Calculated properties

compound	space group	system	theory	remark	result
Cr5Co	Cmmm	-	DFT (PBEsol)	not the ground state	density 7.987 g/cc; ⟨d_NN⟩ 2.393 Å; lattice parameter along the a axis 2.831 Å; unit-cell edge length b 11.84 Å; c 3.956 Å; average distance from the Cr site to the atoms in its nearest-neighbour shell 2.518 Å
monoclinic La2Fe2Al2C	C2/m	-	BLYP	doubtful: it includes the strain energy of another functional's geometry	formation enthalpy -0.4 eV per atom
FeCo2Zn	Fm-3m	-	PBEsol+DMFT	-	highest long-lived on-site d-electron moment in the paramagnetic (PM) phase 2.477 Bohr magnetons; max. d-shell μ_inst 2.702 Bohr magnetons
hexagonal titanium nitride	P-6m2	-	DFT (PBEsol)	-	electronic DOS in a window of about ±0.4 eV centered on the Fermi energy 0.664 states/eV per atom; spin polarization around the Fermi energy 15.53 %; largest on-site spin moment 0.338 Bohr magnetons
CuAlSSe	Pc	P1 order with 50% unlike pairs	mBEEF	doubtful: it includes the strain energy of another functional's geometry	formation enthalpy -0.8 eV per atom
orthorhombic YSc2Ge4	Immm	-	OFR2	-	electronic DOS in a window of about ±0.2 eV centered on the Fermi energy 0.349 states/eV per atom
BaSrRhH5	Imm2	-1.2% uniaxial strain along [100]	HSE06 hybrid DFT	-	maximum distance from Rh to its first-shell neighbors 1.811 Å; mean strain normal to the load axis 0.322 %
Zn3N2	P63/mmc	-	r2SCAN meta-GGA	-	volume per atom 12 Å^3/atom
orthorhombic carbon dioxide	Cmce	-	r2SCAN+rVV10	-	lowest optical-branch frequency at the BZ center (negative for an imaginary mode) 65.92 cm^-1
trigonal Hf2Sn3S2Se8	P3m1	ε_biax = +3% in the (0001) plane	HSE06+D3	-	lattice parameter along the a axis 3.866 Å; c 30.89 Å; density 5.851 g/cc; ⟨d_NN⟩ 2.677 Å; shortest Sn–neighbor distance in the first coordination shell 2.624 Å; maximum distance from Sn to its first-shell neighbors 2.714 Å
rhombohedral Pb5Mg2Se2Te5	R3m	-	BEEF-vdW	-	calculated smallest direct gap 0.720 eV
monoclinic NaZrPO5	C2/c	-	DD-r2SCANH	-	calculated smallest direct gap 7.459 eV; median photon energy hν for optical transitions 13.85 eV